Computed values

Compound  Space group  System  Theory  Volume [Å³/atom]
ZrSnPtSe6  P3m1, no. 156  +1% equibiaxial strain in (0001)  rVV10  25.2
Cu2InGaS4  I-42m, no. 121  -  PBEsol  19.6
GaAl3SbAs3  P3m1, no. 156  -  PBEsol  24.4
Sc5Bi4S  I4/mmm, no. 139  -  PET-OMat-S (machine-learned potential)  25.7
Al3B3Sb4As2  P3m1, no. 156  -0.8% equibiaxial strain in (0001)  r²SCAN+SOC  21.5
Zr2Sn3Se10  C2/m, no. 12  ε_[010] = +0.8%, uniaxial  LDA  24.7
HfNb2WC4  R3m, no. 160  -  HSE06  11.1
CdV2Se4  C2/m  -  PBEsol  19.2
LaY5Bi6  C2/m  -0.8% uniaxial strain along [100]  PBEsol  31.1
MnFeSe2  P-4m2, no. 115  ε_[001] = +1.5%, uniaxial  r²SCAN+D3(BJ)  18.7
Ba2SrInO  P4/mmm, no. 123  -  r²SCAN  31.7
HfTi3O8  Immm  +0.8% uniaxial strain along [100]  GFN1-xTB (tight binding)  9.7